Calculated properties

ordered La2Ni2GeAs0.5P0.5 (Imm2, no. 44) was studied in DFT (PBEsol), where its formation energy equals -0.94 eV per atom.
A nitrogen substitutional on oxygen (N_{O}) (3-fold site) in PdTeO3 (P21/m, no. 11) (1 in 18) was studied in HISS, where its calculated widest gap near the Fermi level equals 2.445 eV, its calculated gap between filled and empty levels equals 2.445 eV, its net spin moment of the cell equals 1 μB and its largest spin moment on one atom equals 0.616 μB.
Within HISS, the (110) facet of potassium arsenide KAs2 (C2/m, no. 12) (13.7 Å film) is found to have an ionization potential of 4.29 eV.
Within PET-MAD-S 1.6 (machine-learned potential), a niobium substitutional on tantalum (Nb_{Ta}) (14-fold site) in zirconium tantalum germanide Zr2Ta3Ge4 (P21/c, no. 14) (1 in 12) is found to have a substitution energy of -0.24 eV.
Ba2OFAt (C2/m, no. 12) was studied in hybrid DFT (HSE06), where its calculated widest gap near the Fermi level equals 4.085 eV and its calculated gap between filled and empty levels equals 4.085 eV.
Within hybrid DFT (HSE06), the (010) surface of Si2CGe (Cm) (10.0 Å film) (remark: doubtful: this k-mesh is coarse for a metal) is found to have an electron affinity of 3.97 eV.
Within TM, the (001) facet of mercury phosphide HgP2 (P43212, no. 96) (19.6 Å film) (remark: doubtful: it includes the strain energy of another functional's geometry) is found to have a surface energy of 0.37 J/m².
Within r2SCAN+SOC, Cu2Al3 (P-3m1) is found to have a density of states within about 0.4 eV of the Fermi level of 0.225 states/eV per atom.
The (110) surface of Au2Al (Fm-3m) (8.5 Å film) was studied in r2SCAN+SOC (remark: doubtful: it includes the strain energy of another functional's geometry), where its surface energy equals 0.94 J/m².
The (100) facet of iron silicide Fe10Si (C2/m, no. 12) (14.9 Å film) was studied in HSE12, where its calculated band gap equals 0.00 eV.
Within BEEF-vdW, a silicon substitutional on arsenic (Si_{As}) (site 1 of 2) in Ga3In3P4As2 (P1, no. 1) (1 in 6) is found to have a calculated gap between filled and empty levels of 0.000 eV.
A hafnium substitutional on scandium (Hf_{Sc}) (10-fold site) in intermetallic Sc3Pd2 (R-3, no. 148) (1 in 18) was studied in DFT (PBEsol), where its density of states within about 0.4 eV of the Fermi level equals 1.097 states/eV per atom.